Computed values

[DFT (LDA)] HfZrS2Te2 (P3m1), neutral Hf vacancy, 24-atom cell: density of states within about 0.4 eV of the Fermi level = 0.294 states/eV per atom